Compound  System  Functional  Remark  Intrinsic activation energy (relative to the adsorbed reactant) [eV]  Energy of the transition state relative to the isolated reactants [eV]  Reverse activation barrier, Ea,rev [eV]  Overall energy barrier (largest energy rise from any state to any later state) [eV]
bare Ir(111)  etch step CCl4(g) → CCl (on 1 Ir) + Cl (on 1 Ir) + 2 Cl (each on 3 Ir) (CCl4 breaking its C-Cl bond), 1.02 nm² cell  RPBE//r2SCAN+rVV10  not checked against measurements; a structure isn't fully relaxed  0.14  1.06  2.74  1.06